Computed values

[LAK on r2SCAN geometries] InGaZnO4 in the amorphous state, O atom (bonded to 1 In, 1 Ga and 1 Zn; 3.35 Å from the defect) at an O vacancy (charge 0; the missing O was bonded to 2 In and 2 Zn; nearest metals In at 1.4 Å, Zn at 1.8 Å, In at 2.4 Å, Zn at 2.8 Å and In at 3.8 Å) (remark: such values missed their lab check; a learned potential made the glass): C_Q (e²qQ/h) of ¹⁷O = 4.02 MHz